1. Pd2PtAu2 [C2/m]: DFT (r2SCAN) field gradient Vzz (Pd) -1.88 ×10²¹ V/m², field gradient's asymmetry (Pd) 0.92, quadrupole coupling size (Pd) 29.9 MHz, highest NQR line (Pd) 8.02 MHz
2. In3Ga3Sn [P6_3/m]: DFT (r2SCAN) nearest neighbours (Ga–Ga) 2.82 Å, nearest neighbours (In–Ga) 3.01 Å, nearest neighbours (In–Sn) 3.21 Å
3. Tl2PdI2Cl2 [Pmm2]: hybrid DFT (HSE06) calculated least direct gap 1.89 eV, calculated band gap with spin-orbit coupling 1.42 eV, calculated least direct gap with spin-orbit coupling 1.66 eV
4. Ba5GeBr5 [C2/m]: r2SCAN+rVV10 reflectance (450 nm) 12 %, reflectance (550 nm) 15 %, reflectance (633 nm) 17 %, reflectance (650 nm) 17 %
5. Rb4BiPu3Se8 [R-3m]: hybrid DFT (HSE06) calculated band gap 2.5 eV
6. TlFeBr2F [P4/mmm]: r2SCAN+U electron mass (in the ab plane) 0.31 m_e, electron mass (along c) 0.20 m_e
7. La8Ru2Rh3 [C2/m]: DFT (r2SCAN) electrons per atom (filled shells, Rh 4d) 8.4, band centre from the Fermi level (filled shells, Rh 4d) -2.62 eV
8. CoGa2IO8 [Cmmm]: hybrid DFT (HSE06) calculated least direct gap 2.50 eV, calculated band gap with spin-orbit coupling 2.24 eV, calculated least direct gap with spin-orbit coupling 2.50 eV
9. Rh2PtZn [Cm]: DFT (r2SCAN) interband ε2 (0.5 eV) 148, interband ε2 (0.75 eV) 87, interband ε2 (1 eV) 56, interband ε2 (1.25 eV) 45, interband ε2 (1.5 eV) 35, interband ε2 (2 eV) 28
10. Hf2TiAlC [P4/mmm]: DFT (r2SCAN) volume 17 Å³ per atom
11. TaW [Cmmm]: DFT (r2SCAN) bulk modulus 256 GPa
12. CrFe4Rh5 [P4/mmm]: DFT (r2SCAN) resistivity times mean free path along worst axis 27.8 ×10⁻¹⁶ Ω m², spin polarisation of current 41 %